Relaxed structures from a DFT study of interstitial Be at the perfect 60° dislocation in Si (Fd-3m)

They can include metastable forms and reference structures, such as a clean host or a free molecule. Learned potentials proposed many of the starting structures, and made any amorphous part.

The defect in the dipole's cell (BeSi576, charge +2), relaxed in r2SCAN:
577
Lattice="18.2425 -18.9558 -1.0481 21.6862 18.9558 0.6063 0 0 15.3992" pbc="T T T"
Si 23.863 -0.402 -0.198
Si 26.018 0.443 -0.214
Si 17.619 -2.752 -0.075
Si 19.853 -16.194 0.027
Si 22.13 -15.399 0.031
Si 20.044 -6.716 0.043
Si 22.254 -5.924 0.04
Si 15.467 -3.589 -0.004
Si 22.089 -3.557 -0.045
Si 24.298 -2.747 -0.025
Si 15.513 -15.409 0.075
Si 15.656 -13.061 0.143
Si 22.288 -13.029 0.074
Si 24.558 -12.267 0.11
Si 17.861 -12.239 0.093
Si 17.897 -9.879 0.106
Si 24.596 -9.873 0.103
Si 20.107 -9.08 0.079
Si 13.495 -6.825 0.142
Si 26.834 -6.649 0.109
Si 15.638 -5.941 0.079
Si 29.062 -3.294 0.111
Si 11.293 -3.171 0.137
Si 13.54 -9.142 0.176
Si 26.851 -9.073 0.159
Si 29.085 -5.749 0.168
Si 11.336 -9.87 0.349
Si 31.513 -2.609 0.334
Si 10.89 -0.923 0.326
Si 32.308 -0.318 0.383
Si 9.126 -6.142 0.474
Si 6.914 -6.799 0.597
Si 9.14 -3.857 0.591
Si 38.872 -0.427 0.573
Si 34.598 0.43 0.585
Si 34.978 2.774 0.738
Si 4.995 -2.748 0.758
Si 30.848 3.747 0.845
Si 33.031 6.784 0.895
Si 5.439 -0.412 0.973
Si 7.711 0.315 1.037
Si 1.198 0.414 1.006
Si 30.839 6.053 0.959
Si 8.406 2.624 1.132
Si 28.606 9.848 1.118
Si 28.717 3 1.271
Si 10.845 3.297 1.335
Si 10.845 5.749 1.289
Si 13.096 6.642 1.349
Si 26.476 6.75 1.257
Si 13.086 9.067 1.304
Si 26.416 9.084 1.264
Si 24.304 13.064 1.339
Si 24.48 3.57 1.437
Si 17.677 5.921 1.417
Si 24.31 5.922 1.367
Si 19.891 6.714 1.413
Si 19.836 9.081 1.39
Si 15.337 9.884 1.357
Si 22.05 9.877 1.362
Si 22.096 12.239 1.392
Si 15.377 12.286 1.352
Si 17.656 13.038 1.412
Si 24.462 15.417 1.424
Si 29.217 0.758 1.466
Si 15.622 2.734 1.482
Si 22.319 2.745 1.512
Si 17.833 3.554 1.497
Si 17.821 15.409 1.468
Si 20.121 16.197 1.485
Si 16.11 0.397 1.649
Si 13.97 -0.447 1.664
Si 20.533 -0.408 1.702
Si 22.716 0.4 1.699
Si 27.22 -0.325 1.756
Si 18.743 -3.561 1.867
Si 25.529 -3.512 1.928
Si 14.369 -2.796 1.913
Si 20.929 -2.756 1.855
Si 16.541 -16.226 1.984
Si 18.776 -15.394 1.956
Si 18.943 -13.033 2.009
Si 21.18 -12.235 1.998
Si 21.224 -9.867 2.004
Si 16.802 -9.087 2.035
Si 23.46 -9.081 2.017
Si 16.735 -6.734 2.006
Si 23.414 -6.702 1.976
Si 18.92 -5.921 1.959
Si 25.648 -5.891 2.012
Si 12.356 -3.901 2.044
Si 27.772 -2.637 1.992
Si 14.597 -12.246 2.074
Si 14.619 -9.912 2.097
Si 27.977 -9.915 2.102
Si 30.224 -6.608 2.12
Si 12.431 -6.182 2.118
Si 32.513 -5.86 2.23
Si 10.235 -9.155 2.305
Si 32.636 -3.47 2.271
Si 10.225 -6.858 2.366
Si 34.989 -2.745 2.361
Si 31.357 0.672 2.367
Si 5.866 -5.973 2.542
Si 8.123 -2.948 2.548
Si 35.538 -0.422 2.517
Si 37.804 0.39 2.486
Si 5.939 -3.645 2.655
Si 34.008 3.635 2.691
Si 10.841 -0.888 2.77
Si 31.821 2.93 2.752
Si 34.082 5.96 2.784
Si 2.222 -0.401 2.93
Si 29.736 6.789 2.93
Si 8.563 -0.665 2.959
Si 4.499 0.405 2.95
Si 4.971 2.744 3.004
Si 29.707 9.098 3.01
Si 7.312 3.47 3.061
Si 7.429 5.861 3.091
Si 27.563 6.018 3.188
Si 9.715 6.606 3.191
Si 11.963 9.912 3.209
Si 25.322 9.908 3.184
Si 25.348 12.242 3.244
Si 12.15 2.633 3.313
Si 27.669 3.693 3.254
Si 14.287 5.886 3.293
Si 21.011 5.922 3.343
Si 16.52 6.705 3.327
Si 23.201 6.723 3.29
Si 16.478 9.087 3.292
Si 23.14 9.08 3.279
Si 18.718 9.871 3.315
Si 18.767 12.241 3.334
Si 21.011 13.031 3.329
Si 18.994 2.756 3.442
Si 25.573 2.778 3.379
Si 14.397 3.503 3.371
Si 21.183 3.561 3.418
Si 21.19 15.392 3.401
Si 23.437 16.22 3.377
Si 12.687 0.315 3.493
Si 17.216 -0.414 3.613
Si 19.383 0.407 3.6
Si 26.07 0.461 3.644
Si 23.902 -0.398 3.653
Si 15.476 -3.593 3.84
Si 22.096 -3.554 3.799
Si 11.215 -2.987 3.849
Si 17.625 -2.757 3.78
Si 24.312 -2.744 3.819
Si 19.836 -16.196 3.873
Si 15.496 -15.423 3.92
Si 22.116 -15.395 3.877
Si 22.282 -13.027 3.922
Si 17.855 -12.246 3.94
Si 20.105 -9.082 3.926
Si 20.046 -6.716 3.888
Si 15.638 -5.948 3.933
Si 22.259 -5.922 3.886
Si 15.648 -13.069 3.982
Si 24.553 -12.263 3.956
Si 17.894 -9.885 3.954
Si 24.596 -9.871 3.951
Si 26.852 -9.072 4.008
Si 13.51 -6.866 4.045
Si 26.838 -6.648 3.96
Si 29.092 -5.76 4.022
Si 29.082 -3.313 3.97
Si 13.547 -9.175 4.051
Si 11.342 -9.901 4.195
Si 31.525 -2.642 4.195
Si 9.135 -6.091 4.314
Si 32.216 -0.341 4.273
Si 6.926 -6.773 4.435
Si 9.134 -3.795 4.416
Si 38.818 -0.426 4.407
Si 34.499 0.407 4.432
Si 5.014 -2.75 4.627
Si 34.962 2.744 4.589
Si 30.821 3.779 4.731
Si 33.025 6.748 4.735
Si 1.145 0.417 4.838
Si 30.814 6.074 4.836
Si 5.539 -0.425 4.876
Si 7.881 0.294 4.98
Si 8.441 2.63 4.994
Si 28.61 9.87 4.959
Si 10.852 5.755 5.143
Si 26.435 6.848 5.074
Si 26.399 9.158 5.096
Si 28.721 2.975 5.222
Si 10.862 3.305 5.194
Si 24.303 5.937 5.211
Si 13.101 6.645 5.199
Si 13.089 9.069 5.154
Si 19.832 9.087 5.244
Si 15.344 9.871 5.213
Si 22.049 9.881 5.213
Si 22.092 12.244 5.25
Si 15.388 12.264 5.213
Si 24.308 13.057 5.196
Si 15.61 2.735 5.327
Si 17.826 3.553 5.345
Si 24.46 3.581 5.289
Si 17.672 5.923 5.268
Si 19.887 6.718 5.265
Si 17.662 13.026 5.267
Si 17.832 15.392 5.331
Si 24.471 15.414 5.291
Si 20.117 16.19 5.336
Si 22.304 2.755 5.356
Si 13.836 -0.493 5.485
Si 20.537 -0.409 5.536
Si 16.003 0.386 5.48
Si 22.702 0.409 5.521
Si 27.222 -0.334 5.628
Si 18.747 -3.565 5.718
Si 14.37 -2.8 5.75
Si 20.932 -2.757 5.7
Si 16.53 -16.229 5.833
Si 18.768 -15.401 5.807
Si 21.175 -12.24 5.849
Si 23.411 -6.705 5.825
Si 18.926 -5.925 5.807
Si 12.282 -3.732 5.804
Si 25.526 -3.512 5.777
Si 27.773 -2.645 5.836
Si 18.937 -13.039 5.859
Si 14.602 -12.27 5.926
Si 21.22 -9.87 5.853
Si 16.804 -9.09 5.884
Si 23.457 -9.084 5.866
Si 16.742 -6.735 5.854
Si 12.384 -6.056 5.931
Si 25.644 -5.893 5.862
Si 14.632 -9.944 5.955
Si 27.975 -9.916 5.952
Si 30.225 -6.617 5.975
Si 10.244 -9.143 6.14
Si 32.515 -5.88 6.086
Si 32.64 -3.498 6.126
Si 10.22 -6.841 6.202
Si 34.982 -2.754 6.216
Si 31.376 0.65 6.198
Si 37.777 0.387 6.34
Si 29.081 0.879 6.294
Si 5.886 -5.969 6.396
Si 8.188 -2.945 6.421
Si 35.508 -0.428 6.357
Si 5.988 -3.638 6.516
Si 34.009 3.629 6.541
Si 31.824 2.929 6.602
Si 34.082 5.954 6.633
Si 2.154 -0.394 6.764
Si 4.43 0.415 6.762
Si 4.959 2.746 6.844
Si 29.721 6.835 6.789
Si 8.773 -0.721 6.916
Si 7.305 3.481 6.9
Si 7.425 5.868 6.935
Si 29.707 9.136 6.861
Si 27.575 3.898 7.022
Si 27.506 6.177 7.004
Si 9.713 6.608 7.039
Si 14.286 5.878 7.146
Si 23.202 6.729 7.141
Si 23.143 9.084 7.129
Si 11.963 9.907 7.061
Si 25.327 9.911 7.054
Si 25.362 12.246 7.103
Si 12.156 2.602 7.173
Si 25.566 2.787 7.216
Si 14.397 3.493 7.225
Si 21.012 5.923 7.192
Si 16.519 6.701 7.184
Si 16.476 9.085 7.153
Si 18.715 9.875 7.174
Si 18.757 12.249 7.203
Si 21.002 13.036 7.187
Si 23.411 16.22 7.228
Si 18.989 2.757 7.289
Si 21.178 3.561 7.269
Si 21.166 15.4 7.266
Si 17.202 -0.411 7.426
Si 12.754 0.289 7.417
Si 19.376 0.406 7.425
Si 23.806 -0.402 7.484
Si 25.95 0.432 7.461
Si 22.088 -3.559 7.645
Si 17.617 -2.753 7.621
Si 19.834 -16.201 7.726
Si 22.117 -15.404 7.729
Si 20.042 -6.719 7.739
Si 22.252 -5.925 7.734
Si 15.465 -3.59 7.693
Si 24.295 -2.74 7.66
Si 15.493 -15.428 7.774
Si 15.646 -13.076 7.839
Si 22.282 -13.034 7.772
Si 24.553 -12.271 7.807
Si 17.851 -12.247 7.79
Si 17.892 -9.886 7.804
Si 24.594 -9.876 7.801
Si 20.102 -9.084 7.776
Si 13.497 -6.826 7.838
Si 26.832 -6.653 7.808
Si 15.639 -5.942 7.776
Si 29.072 -3.315 7.818
Si 11.296 -3.169 7.836
Si 13.544 -9.143 7.87
Si 26.848 -9.077 7.857
Si 29.083 -5.766 7.871
Si 11.346 -9.878 8.039
Si 31.51 -2.652 8.028
Si 10.894 -0.921 8.025
Si 32.214 -0.359 8.107
Si 9.128 -6.136 8.173
Si 6.916 -6.791 8.297
Si 9.144 -3.853 8.29
Si 38.753 -0.407 8.298
Si 34.477 0.402 8.294
Si 34.962 2.735 8.436
Si 4.997 -2.752 8.457
Si 30.823 3.826 8.563
Si 33.038 6.774 8.577
Si 5.442 -0.415 8.672
Si 7.713 0.314 8.736
Si 1.124 0.414 8.716
Si 29.001 0.942 8.712
Si 30.828 6.114 8.677
Si 8.407 2.622 8.831
Si 28.603 9.86 8.821
Si 28.641 3.192 8.919
Si 10.846 3.295 9.034
Si 10.845 5.747 8.987
Si 13.097 6.638 9.048
Si 26.434 6.832 8.976
Si 13.087 9.062 9.004
Si 26.396 9.143 8.976
Si 24.307 13.057 9.045
Si 24.457 3.58 9.134
Si 17.678 5.923 9.119
Si 24.296 5.934 9.066
Si 19.892 6.715 9.116
Si 19.836 9.081 9.094
Si 15.339 9.876 9.073
Si 22.051 9.877 9.064
Si 22.096 12.239 9.095
Si 15.374 12.275 9.084
Si 17.646 13.049 9.138
Si 24.463 15.411 9.127
Si 15.624 2.735 9.182
Si 22.299 2.753 9.207
Si 17.834 3.555 9.198
Si 17.79 15.428 9.222
Si 20.09 16.204 9.208
Si 13.974 -0.446 9.365
Si 20.503 -0.411 9.392
Si 27.176 -0.296 9.406
Si 16.114 0.398 9.35
Si 22.672 0.405 9.382
Si 20.925 -2.757 9.548
Si 18.74 -3.563 9.563
Si 25.514 -3.503 9.616
Si 14.372 -2.795 9.612
Si 16.524 -16.224 9.69
Si 18.764 -15.398 9.655
Si 18.938 -13.034 9.706
Si 21.175 -12.238 9.695
Si 21.22 -9.868 9.701
Si 16.798 -9.093 9.732
Si 23.455 -9.084 9.714
Si 16.732 -6.738 9.703
Si 23.408 -6.703 9.671
Si 18.918 -5.924 9.656
Si 25.638 -5.892 9.706
Si 12.359 -3.901 9.742
Si 27.75 -2.624 9.668
Si 14.585 -12.259 9.769
Si 14.613 -9.921 9.792
Si 27.969 -9.927 9.801
Si 30.205 -6.632 9.825
Si 12.435 -6.181 9.815
Si 31.068 0.688 9.836
Si 10.24 -9.155 9.995
Si 32.484 -5.854 9.954
Si 32.553 -3.453 10.013
Si 10.229 -6.857 10.061
Si 34.906 -2.707 10.114
Si 5.869 -5.973 10.246
Si 8.127 -2.948 10.247
Si 37.669 0.405 10.242
Si 35.32 -0.355 10.331
Si 5.944 -3.646 10.354
Si 31.784 2.872 10.418
Si 33.985 3.594 10.385
Si 10.847 -0.89 10.47
Si 34.066 5.931 10.472
Si 2.207 -0.401 10.614
Si 4.49 0.402 10.64
Si 29.732 6.819 10.645
Si 8.57 -0.665 10.657
Si 4.966 2.741 10.699
Si 29.706 9.121 10.72
Si 7.308 3.466 10.758
Si 7.425 5.856 10.789
Si 27.628 3.771 10.916
Si 27.545 6.078 10.877
Si 9.712 6.598 10.888
Si 11.957 9.896 10.908
Si 25.321 9.912 10.916
Si 12.151 2.632 11.014
Si 14.288 5.884 10.995
Si 21.011 5.92 11.047
Si 16.522 6.7 11.033
Si 23.2 6.723 10.998
Si 16.48 9.081 11.002
Si 23.14 9.079 10.983
Si 18.719 9.868 11.02
Si 18.768 12.239 11.043
Si 25.351 12.244 10.959
Si 21.012 13.031 11.032
Si 18.994 2.755 11.145
Si 25.557 2.792 11.068
Si 14.399 3.501 11.072
Si 21.183 3.559 11.125
Si 21.189 15.393 11.103
Si 23.437 16.218 11.077
Si 12.69 0.315 11.195
Si 17.218 -0.413 11.318
Si 23.852 -0.398 11.317
Si 19.387 0.406 11.307
Si 26.002 0.461 11.297
Si 15.478 -3.593 11.54
Si 22.09 -3.553 11.494
Si 11.217 -2.99 11.549
Si 17.629 -2.757 11.48
Si 24.301 -2.74 11.512
Si 19.835 -16.196 11.568
Si 22.113 -15.399 11.572
Si 15.559 -15.345 11.628
Si 22.275 -13.034 11.619
Si 17.877 -12.216 11.64
Si 24.578 -9.891 11.649
Si 20.113 -9.071 11.625
Si 20.048 -6.709 11.586
Si 15.639 -5.947 11.632
Si 22.258 -5.919 11.584
Si 15.675 -13.013 11.685
Si 24.544 -12.277 11.654
Si 17.904 -9.864 11.653
Si 13.548 -9.175 11.749
Si 26.827 -9.107 11.705
Si 13.511 -6.866 11.744
Si 26.79 -6.7 11.657
Si 29.02 -5.842 11.717
Si 28.945 -3.439 11.66
Si 11.342 -9.9 11.888
Si 31.252 -2.695 11.88
Si 30.862 -0.357 11.896
Si 9.137 -6.095 12.012
Si 6.927 -6.772 12.142
Si 9.136 -3.797 12.116
Si 38.817 -0.423 12.086
Si 5.021 -2.75 12.324
Si 35.038 2.896 12.325
Si 34.503 0.636 12.391
Si 30.835 3.767 12.381
Si 33.031 6.751 12.424
Si 1.144 0.419 12.522
Si 30.826 6.063 12.529
Si 5.545 -0.425 12.563
Si 7.885 0.294 12.674
Si 8.441 2.629 12.692
Si 28.749 2.911 12.75
Si 28.611 9.873 12.671
Si 10.851 5.753 12.842
Si 26.456 6.812 12.816
Si 26.41 9.132 12.821
Si 10.861 3.304 12.893
Si 24.308 5.933 12.917
Si 13.1 6.642 12.9
Si 13.086 9.066 12.855
Si 19.836 9.078 12.944
Si 15.338 9.874 12.916
Si 22.052 9.876 12.916
Si 22.099 12.239 12.947
Si 15.379 12.271 12.917
Si 24.312 13.057 12.904
Si 15.611 2.732 13.03
Si 17.829 3.547 13.049
Si 24.468 3.579 12.995
Si 17.674 5.916 12.971
Si 19.889 6.71 12.969
Si 17.655 13.033 12.967
Si 17.82 15.402 13.028
Si 24.479 15.414 12.988
Si 20.112 16.193 13.032
Si 29.162 0.651 13.131
Si 22.312 2.75 13.061
Si 13.838 -0.495 13.188
Si 20.554 -0.405 13.246
Si 16.006 0.383 13.185
Si 22.727 0.407 13.233
Si 27.111 -0.349 13.267
Si 18.752 -3.56 13.42
Si 20.938 -2.754 13.403
Si 16.556 -16.212 13.536
Si 18.787 -15.392 13.51
Si 21.18 -12.238 13.55
Si 23.399 -6.712 13.527
Si 18.932 -5.919 13.509
Si 12.282 -3.737 13.506
Si 25.493 -3.53 13.482
Si 14.37 -2.803 13.451
Si 27.715 -2.654 13.531
Si 32.279 0.648 13.484
Si 18.945 -13.03 13.559
Si 14.619 -12.241 13.632
Si 21.219 -9.87 13.554
Si 16.812 -9.077 13.586
Si 23.453 -9.09 13.567
Si 16.747 -6.725 13.556
Si 12.383 -6.062 13.631
Si 25.628 -5.909 13.563
Si 14.639 -9.922 13.658
Si 27.972 -9.917 13.652
Si 30.212 -6.614 13.669
Si 10.241 -9.154 13.838
Si 32.497 -5.83 13.765
Si 32.582 -3.417 13.785
Si 10.217 -6.85 13.901
Si 34.976 -2.711 13.894
Si 5.886 -5.967 14.1
Si 8.187 -2.947 14.121
Si 35.642 -0.411 14.087
Si 37.874 0.393 14.052
Si 5.987 -3.636 14.217
Si 31.868 2.895 14.225
Si 34.026 3.717 14.263
Si 34.089 6.021 14.348
Si 2.179 -0.393 14.439
Si 4.446 0.416 14.448
Si 4.963 2.748 14.54
Si 29.732 6.805 14.484
Si 8.769 -0.722 14.615
Si 7.307 3.482 14.598
Si 7.424 5.868 14.634
Si 29.707 9.112 14.562
Si 27.683 3.688 14.711
Si 27.563 6.012 14.698
Si 9.712 6.608 14.739
Si 14.284 5.877 14.847
Si 23.208 6.722 14.846
Si 16.476 9.08 14.847
Si 23.147 9.079 14.832
Si 11.961 9.909 14.761
Si 25.335 9.897 14.765
Si 25.367 12.237 14.809
Si 12.153 2.601 14.873
Si 25.585 2.772 14.917
Si 14.394 3.492 14.925
Si 21.018 5.916 14.896
Si 16.517 6.697 14.882
Si 18.715 9.867 14.867
Si 18.764 12.238 14.887
Si 21.006 13.031 14.878
Si 21.182 15.393 14.946
Si 23.422 16.225 14.917
Be 30.278 0.709 14.98
Si 18.997 2.753 14.993
Si 21.188 3.554 14.975
Si 17.213 -0.411 15.131
Si 12.749 0.287 15.117
Si 19.392 0.404 15.135
